DFT results

When the precursor complex in the gas-phase ligand metathesis of MoO2Cl2 with AlI3 giving MoO2ClI and AlClI2 (spin singlet) is calculated with PBE0-D3(BJ)//ωB97X-D3(BJ) (remark: not checked against measurements), the enthalpy at 298 K relative to the separated reactants is -79.5 kJ/mol.
When the precursor complex in the gas-phase ligand metathesis of MoOF4 with AlCl3 giving MoOClF3 and AlCl2F (spin singlet) is calculated with PW6B95-D3(BJ)//ωB97X-D3(BJ) (remark: not checked against measurements), the enthalpy at 298 K relative to the separated reactants is -57.1 kJ/mol.
We ran PBE0-D3(BJ)//ωB97X-D3(BJ) on the product complex of the gas-phase silylation Rh(CH2CHCH2)3 + SiH2Cl2 → Rh(CH2CHCH2)2(SiHCl2) + CH3CHCH2 (singlet) (remark: not checked against measurements) and found that its enthalpy at 298 K relative to the separated reactants is -116.2 kJ/mol.
We ran PW6B95-D3(BJ)//ωB97X-D3(BJ) on the product complex of the gas-phase abstraction NbI5 + CH3 → NbI4 + CH3I (doublet) (remark: not checked against measurements) and found that its enthalpy at 298 K relative to the separated reactants is -135.3 kJ/mol.
When the reactant complex of the gas-phase reaction MoO2Br2 + Si(OH)(NH2)3 → MoO2(OSi(NH2)3)Br + HBr (singlet; second reactant: a molecular model of a silanol on nitride; surface modeled: silicon nitride) is calculated with PBE0-D3(BJ)//ωB97X-D3(BJ) (remark: not checked against measurements), the enthalpy at 298 K relative to the separated reactants is -81.2 kJ/mol.
When a ligand-transfer intermediate in the gas-phase reaction WOF4 + BH3 → WH(O)F3 + BH2F (singlet state, old and new bonds both present) is calculated with PBE0-D3(BJ)//ωB97X-D3(BJ) (ωB97X-V for some structures) (remark: not checked against measurements), the enthalpy at 298 K relative to the separated reactants is -49.6 kJ/mol.
We ran ωB97M-V//ωB97X-D3(BJ) on the reactant complex of the gas-phase abstraction Ti(N(CH3)2)4 + H → Ti(CH3NCH2)(N(CH3)2)3 + H2 (spin-1/2 state) (remark: not checked against measurements) and found that its enthalpy at 298 K relative to the separated reactants is -24.3 kJ/mol.
When the reactant complex of the gas-phase reaction HfCl4 + SiH(OSiH3)3 → HfHCl3 + SiCl(OSiH3)3 (singlet; second reactant: a molecular model of a hydride; surface modeled: silica) is calculated with r2SCAN-D4//ωB97X-D3(BJ) (remark: not checked against measurements), the enthalpy at 298 K relative to the separated reactants is -42.0 kJ/mol.
When a ligand-transfer intermediate in the gas-phase reaction TaF5 + AlI3 → TaF4I + AlFI2 (singlet state, old and new bonds both present) is calculated with PBE0-D3(BJ)//ωB97X-D3(BJ) (remark: not checked against measurements), the enthalpy at 298 K relative to the separated reactants is -101.3 kJ/mol.
We ran PW6B95-D3(BJ)//ωB97X-D3(BJ) on an intermediate of the gas-phase ligand exchange MoF6 + AlH(CH3)2 → MoHF5 + Al(CH3)2F (singlet, with both the old and the new bonds) (remark: not checked against measurements) and found that its enthalpy at 298 K relative to the separated reactants is -128.3 kJ/mol.
We ran PW6B95-D3(BJ)//ωB97X-D3(BJ) on the precursor complex in the gas-phase ligand metathesis of GaF3 with Zn(C2H5)2 giving Ga(C2H5)F2 and Zn(C2H5)F (spin singlet) (remark: not checked against measurements) and found that its enthalpy at 298 K relative to the separated reactants is -50.8 kJ/mol.
We ran ωB97M-V//ωB97X-D3(BJ) on the product complex for the gas-phase ligand-exchange reaction SnCl2 + AlH3 → SnHCl + AlH2Cl (spin singlet) (remark: not checked against measurements) and found that its enthalpy at 298 K relative to the separated reactants is -159.9 kJ/mol.